Task: estimate the HSE06 + spin-orbit coupling result for MgCaSrP2 in Cmc2_1, #36.
Answer: 900 K intrinsic carrier concentration 8.6e+14 cm^-3

Task: estimate the r2SCAN + spin-orbit coupling result for IrTbSi3 in I4mm, #107 (remark: The undoped crystal's own electrons and holes change the coefficient by 10 μV/K or more up to 10²¹ per cm³ at 300 K, up to 10²¹ at 600 K and up to 10²¹ at 900 K, and the second set's often at heavier doping and lower temperature too. Those values hang on the overlap, and on giving electrons and holes the same relaxation time. In the DFT code and without spin-orbit coupling, HSE06 gives these bands no gap).
Answer: 300 K intrinsic carrier concentration 3.4e+21 cm^-3, 600 K intrinsic carrier concentration 3.4e+21 cm^-3 and 900 K intrinsic carrier concentration 3.5e+21 cm^-3

Task: estimate the r2SCAN + spin-orbit coupling result for chalcopyrite BeSiAs2 in I-42d.
Answer: 600 K intrinsic carrier concentration 3.8e+14 cm^-3 and 900 K intrinsic carrier concentration 4.3e+16 cm^-3

Q: What does r2SCAN + spin-orbit coupling give for NiRhAs in P4/nmm (remark: The undoped crystal's own electrons and holes change the coefficient by 10 μV/K or more up to 10²¹ per cm³ at 300 K, up to 10²¹ at 600 K and up to 10²¹ at 900 K, and the second set's often at heavier doping and lower temperature too. Those values, of which some even have their sign reversed, hang on the overlap, and on giving electrons and holes the same relaxation time. r2SCAN can close a real gap. HSE06 gives these bands no gap)?
A: The 300 K intrinsic carrier concentration is 1.5e+21 cm^-3, the 600 K intrinsic carrier concentration is 1.6e+21 cm^-3 and the 900 K intrinsic carrier concentration is 1.7e+21 cm^-3.

Task: estimate the HSE06 + spin-orbit coupling result for AlBa2Te4 in P2_1/m, #11.
Answer: 300 K intrinsic carrier concentration 1.8e+21 cm^-3, 600 K intrinsic carrier concentration 1.8e+21 cm^-3 and 900 K intrinsic carrier concentration 1.8e+21 cm^-3

Task: estimate the HSE06 + spin-orbit coupling result for Nb5Ga13 in Cmmm.
Answer: 300 K intrinsic carrier concentration 3.2e+21 cm^-3, 600 K intrinsic carrier concentration 3.2e+21 cm^-3 and 900 K intrinsic carrier concentration 3.3e+21 cm^-3

Q: What does r2SCAN + spin-orbit coupling give for ordered ZrTe0.5S1.5 in C2/m, #12 (remark: The undoped crystal's own electrons and holes change the coefficient by 10 μV/K or more up to 10¹⁹ per cm³ at 300 K, up to 10²⁰ at 600 K and up to 10²⁰ at 900 K, and the second set's often at heavier doping and lower temperature too. Those values hang on the gap, and on giving electrons and holes the same relaxation time. r2SCAN usually makes a gap too narrow. HSE06 gives these bands a gap of 0.39 eV)?
A: The 300 K intrinsic carrier concentration is 4.3e+18 cm^-3, the 600 K intrinsic carrier concentration is 3.2e+19 cm^-3 and the 900 K intrinsic carrier concentration is 8.3e+19 cm^-3.

Task: estimate the HSE06 + spin-orbit coupling result for In3CuP2S2 in P-4m2, #115.
Answer: 600 K intrinsic carrier concentration 1.3e+15 cm^-3 and 900 K intrinsic carrier concentration 7e+16 cm^-3

Task: estimate the HSE06 + spin-orbit coupling result for ScBiSe3 in R3m, #160.
Answer: 300 K intrinsic carrier concentration 3.4e+13 cm^-3, 600 K intrinsic carrier concentration 4.8e+16 cm^-3 and 900 K intrinsic carrier concentration 7.6e+17 cm^-3

Task: estimate the HSE06 + spin-orbit coupling result for CsAu(NH3) in C2/c.
Answer: 600 K intrinsic carrier concentration 3.1e+15 cm^-3 and 900 K intrinsic carrier concentration 1.8e+17 cm^-3

Task: estimate the r2SCAN + spin-orbit coupling result for Nb2Ru3Si2 in R3m (remark: The undoped crystal's own electrons and holes change the coefficient by 10 μV/K or more up to 10¹⁸ per cm³ at 300 K, up to 10²⁰ at 600 K and up to 10²⁰ at 900 K, and the second set's often at heavier doping and lower temperature too. Those values, of which some even have their sign reversed, hang on the gap, and on giving electrons and holes the same relaxation time. HSE06 gives these bands a gap of 0.65 eV).
Answer: 300 K intrinsic carrier concentration 3.1e+17 cm^-3, 600 K intrinsic carrier concentration 8.5e+18 cm^-3 and 900 K intrinsic carrier concentration 3.8e+19 cm^-3

Q: What does r2SCAN + spin-orbit coupling give for Ag2BaGeSe2S2 in C2, #5 (remark: The undoped crystal's own electrons and holes change the coefficient by 10 μV/K or more up to 10¹⁸ per cm³ at 900 K, and the second set's often at heavier doping and lower temperature too. Those values hang on the gap, and on giving electrons and holes the same relaxation time. r2SCAN usually makes a gap too narrow. HSE06 gives these bands a gap of 1.29 eV)?
A: The 600 K intrinsic carrier concentration is 1.6e+16 cm^-3 and the 900 K intrinsic carrier concentration is 3.8e+17 cm^-3.

Q: What does r2SCAN + spin-orbit coupling give for C11H9CuIN3O in P-1, #2 (remark: The undoped crystal's own electrons and holes change the coefficient by 10 μV/K or more up to 10¹⁹ per cm³ at 900 K, and the second set's often at heavier doping and lower temperature too. Those values, of which some even have their sign reversed, hang on the gap, and on giving electrons and holes the same relaxation time. r2SCAN usually makes a gap too narrow. HSE06 gives these bands a gap of 2.62 eV; The holes are so heavy that they may hop rather than move in bands, which the calculation assumes)?
A: The 900 K intrinsic carrier concentration is 4.4e+17 cm^-3.

Q: What does HSE06 + spin-orbit coupling give for SnIn4S8 in R3m, #160?
A: The 900 K intrinsic carrier concentration is 5.3e+16 cm^-3.

Task: estimate the HSE06 + spin-orbit coupling result for Cu2SrSiSe4 in I222, #23.
Answer: 600 K intrinsic carrier concentration 6.1e+13 cm^-3 and 900 K intrinsic carrier concentration 7.9e+15 cm^-3

Task: estimate the r2SCAN + spin-orbit coupling result for Ag2BaGeS4 in I-42m, #121.
Answer: 600 K intrinsic carrier concentration 7.3e+14 cm^-3 and 900 K intrinsic carrier concentration 4.2e+16 cm^-3